transition-state theory on rev-vdW-DF2//r²SCAN+rVV10 run on clean Ru(0001), reaction [C6H17N2Si]* + RuCp2 → C5H5* + [C6H17N2Si]Ru(C5H5)* (RuCp2 = bis(cyclopentadienyl)ruthenium) at a full inhibitor layer of bis(dimethylamino)dimethylsilane (bound by SiMe2(NMe2)2 → SiC6H17N2* + ½ H2; 1.9 per nm²), less one molecule per cell,, 1.57 nm² periodic slab, gas held at 10 Pa (remark: not checked against measurements; from a constrained structure, not a true saddle; with estimated vibrations) finished: log k (base 10, k in s⁻¹) for the surface reaction from the adsorbed state at 250 °C = -1.3
transition-state theory on rev-vdW-DF2//r²SCAN+rVV10 run on amorphous HfO₂ with 6.7 OH per nm², carrying the product of O-H* + WF₆ → O-WF₅* + HF, H2 adsorbed, 1.19 nm² periodic slab, gas held at 10 Pa (remark: not checked against measurements; one patch of a glass that a learned potential made; the precursor's own reaction is doubtful) finished: lg θeq for molecular adsorption at 250 °C, with no reactions considered = -8.3
transition-state theory on r²SCAN+rVV10 run on bare (100) face of TiN, reaction Ru(chd)(CO)3 → Ru(chd)(CO)2* + CO* (Ru(chd)(CO)3 = tricarbonyl(1,3-cyclohexadiene)ruthenium) at a full inhibitor layer of 3-hexyne (bound by hexyne → C6H9* + ½ H2; 2.8 per nm²), less one molecule per cell,, 1.78 nm² periodic slab, gas held at 10 Pa (remark: not checked against measurements; from a constrained structure, not a true saddle; the product can fall back, so it assumes a further step that takes 1 s; with estimated vibrations) finished: log10 of the site-normalized net reaction rate in s⁻¹ at 150 °C, with competing channels neglected = -12.8, log10 of the site-normalized net reaction rate in s⁻¹ at 250 °C, with competing channels neglected = -13.3, log10 of the site-normalized net reaction rate in s⁻¹ at 350 °C, with competing channels neglected = -13.6
r²SCAN+rVV10 run on (2×1) oxygen-covered W(110) surface (½ ML in threefold sites), reaction C4H9S* → C4H8 + S* + H* at a full inhibitor layer of butanethiol (bound by BuSH → C4H9S* + ½ H2; 5.3 per nm²), simulation cell cross-section 1.70 nm² finished: transition-state Bader charge of the reacting O atom = -1.15 e, transition-state Bader charge of the reacting S atom = -0.77 e, transition-state Bader charge of the reacting H atom = 0.39 e
transition-state theory on rev-vdW-DF2//r²SCAN+rVV10 run on clean Cu(100), reaction HfCp(NMe2)3 → C11H22HfN3* + H* (by C-H scission; HfCp(NMe2)3 = (cyclopentadienyl)tris(dimethylamido)hafnium), 1.01 nm² periodic slab, gas held at 10 Pa (remark: this method missed its lab check on sticking probabilities; crowded by its periodic images) finished: log10 of the backward rate constant (s⁻¹) at 250 °C = 6.7, log10 of the fraction of impinging molecules that react at 250 °C = -8.2
r²SCAN+rVV10 run on amorphous SiO2 with 4.1 OH per nm², bis(1-dimethylamino-2-propoxo)nickel adsorbed on a full inhibitor layer of (dimethylamino)trimethylsilane (bound by SiMe3(NMe2) + H* → SiC3H9* + C2H7N; 2.8 per nm²), less one molecule per cell,, 1.45 nm² cell (remark: not checked against measurements; one patch of a glass that a learned potential made; the slab has a lower form) finished: adsorption energy of the intact molecule, negative when bound = -0.94 eV